{"compound": "PbCl2-type strontium fluoride(010) slab", "system": "5.7 Å thick layer", "method": "PET-MAD-S 1.6+D3(BJ) (machine-learned potential)", "E_surf [J m-2]": 0.87, "experiment": "SrF2 (fluorite, Fm-3m): surface energy = 0.42 J/m² (controlled cleavage)"}
{"compound": "tetragonal AlCuCoTi(110) slab", "space_group": "No. 99", "system": "5.9 Å thick layer", "method": "DFT-PBE", "remark": "doubtful: it includes the strain energy of another functional's geometry", "E_surf [J m-2]": 1.60}
{"compound": "rutile titanium dioxide(100) slab", "system": "6.9 Å thick layer", "method": "RPBE", "remark": "doubtful: it includes the strain energy of another functional's geometry", "E_surf [J m-2]": 0.46, "experiment": "TiO2 (rutile, P42/mnm): mean surface energy = 2.2 J/m² (anhydrous surface)"}
{"compound": "orthorhombic GaSc2N3(010) slab", "space_group": "No. 71", "system": "8.9 Å thick layer", "method": "WC", "remark": "doubtful: it includes the strain energy of another functional's geometry", "E_surf [J m-2]": 1.07}
{"compound": "trigonal strontium digermanide(11-20) slab", "system": "6.2 Å thick layer", "method": "RPBE+D3", "remark": "doubtful: it includes the strain energy of another functional's geometry", "E_surf [J m-2]": 0.69}
{"compound": "RuNiGe2", "space_group": "Pmn21", "system": "(010) surface, 16.8 Å film", "method": "DFT-PBEsol", "E_surf [J m-2]": 2.54}
{"compound": "face-centered cubic titanium(001) slab", "system": "4.1 Å thick layer", "method": "PET-MAD-S 1.6 (machine-learned potential)", "E_surf [J m-2]": 1.58, "experiment": "Ti (P63/mmc): mean surface energy = 1.7 J/m²"}
{"compound": "MnP-type platinum silicide(100) slab", "system": "11.2 Å thick layer", "method": "DFT-PBEsol", "E_surf [J m-2]": 1.76}